Computed values

1. CsSb2F7 [C2]: r2SCAN meta-GGA mass per unit volume 4.51 g/cm^3, decomposition energy (negative if stable) 9 meV atom⁻¹, E_coh per atom 3.84 eV/atom
2. AuPbBi [P4/nmm]: r2SCAN meta-GGA magnetization M 0.00 μB/atom
3. Na3NbSeS3 [R3m]: r2SCAN+D3 mean atomic volume 22.8 Å³ per atom
4. ScZr2O5Br [P21/m]: r2SCAN, of the electrons alone, at long wavelengths birefringence 0.131, refractive index (RI) 2.109
5. AlTi2O5 [Cmcm]: r2SCAN, for the best-conducting or the mean polarisation ħω_p of the lowest plasmon (most conductive polarisation or polarisation average) 1.38 eV
6. tetragonal HfSiAs [P4/nmm]: r2SCAN meta-GGA magnetization M 0.00 μB/atom
7. rhombohedral SrHgS2 [R-3m]: HSE06 hybrid DFT mean atomic volume 34.2 Å³ per atom
8. cubic LiCaH3 [Pm-3m]: HSE06 hybrid DFT theoretical direct band gap 3.57 eV
9. antiperovskite Ni3ZnC: r2SCAN meta-GGA magnetization M 0.00 μB/atom
10. orthorhombic Rb2PdSe2 [Immm]: r2SCAN+rVV10 mean atomic volume 28.8 Å³ per atom
11. high-temperature clinoenstatite (MgSiO3) [C2/c]: r2SCAN meta-GGA enthalpy of formation -3.06 eV/atom; vs experiment: MgSiO3 (I): formation enthalpy -1548.9 kJ/mol (298.15 K, HF solution calorimetry)
12. hexagonal Sr2CaCl6 [P-62m]: r2SCAN+rVV10 magnetization M 0.00 μB/atom
13. orthorhombic YRuSn2 [Cmcm], wavelength: 633, thickness: 10: DFT (PBEsol) spectrally averaged (700–1350 nm) volume-normalised absorption of a small nanosphere in water 5.2 μm² per μm³, ⟨ε2^inter⟩ (λ = 800–2500 nm) 25.8
14. orthorhombic PrOsC2 [Amm2]: PET-OMat, quasi-harmonic to first order (on a structure that the potential relaxed and DFT didn't) MLIP-predicted CLTE at room temperature, averaged over the three axes 0.4 ppm/°C, average coefficient of linear thermal expansion between 300 and 1000 K from a machine-learned interatomic potential 0.6 ppm/°C, thermodynamic Grüneisen parameter at room temperature computed with a machine-learned interatomic potential 0.06, axial thermal expansivity along a at room temperature using a machine-learned force field 4.5 ppm/°C, αb (300 K, MLIP) -12.1 ppm/°C, axial thermal expansivity (1/c)(dc/dT) at room temperature from an ML potential 8.7 ppm/°C
15. orthorhombic LiIn2SbO6 [Pmn2_1]: r2SCAN meta-GGA effective hole mass mh* along the direction of largest mass 6.24 m₀, separation ΔE between the top valence band and the next lower band at the hole band edge 0.09 eV, closest approach in energy of the next band to the lowest conduction band in the vicinity of the CBM 2.69 eV, smallest energy separation to the next band among states near the valence band maximum 0.00 eV, energy separation between the CBM and the opposite-spin conduction band edge 0.00 eV, abs(Ev↑ − Ev↓) 0.00 eV
16. monoclinic RbSnCl3 [P2_1/m]: r2SCAN+rVV10 theoretical energy band gap 3.26 eV